Task: estimate the HSE06 with spin-orbit coupling where it matters, at 300 K result for rhombohedral silicon phosphide (SiP) [R3m].
Answer: m*_DOS,e (HSE06) 1.21 m_0

Q: What does HSE06 with spin-orbit coupling where it matters, at 300 K give for ScTeI [Pmmn]?
A: The m*_DOS,e (HSE06) is 1.96 m_0.

Q: What does HSE06 with spin-orbit coupling where it matters, at 300 K give for rhombohedral CaGa2P2 [R-3m]?
A: The m*_DOS,e (HSE06) is 1.54 m_0.

Task: estimate the HSE06 with spin-orbit coupling where it matters, at 300 K result for rhombohedral NdOPZn [R-3m] (remark: without spin-orbit coupling).
Answer: m*_DOS,e (HSE06) 3.02 m_0

Q: What does HSE06 with spin-orbit coupling where it matters, at 300 K give for P4S6 [F-43m]?
A: The m*_DOS,e (HSE06) is 1.88 m_0.

Q: What does HSE06 with spin-orbit coupling where it matters, at 300 K give for orthorhombic As2BaCdMg [Cmme] (carriers: both)?
A: The m*_DOS,e (HSE06) is 0.44 m_0 and the density of states effective mass of holes calculated with the HSE06 hybrid functional is 0.47 m_0.

Q: What does HSE06 with spin-orbit coupling where it matters, at 300 K give for monoclinic ordered GeSe0.5S0.5 [P2_1/m]?
A: The m*_DOS,e (HSE06) is 0.72 m_0.

Task: estimate the HSE06 with spin-orbit coupling where it matters, at 300 K result for In2Se3 [P63mc].
Answer: m*_DOS,e (HSE06) 1.34 m_0